DFT results

According to r2SCAN, Au2Al (Fm-3m) has a total EPC strength λ of 0.409 and a 300 K electron mean free path of 14.27 nm.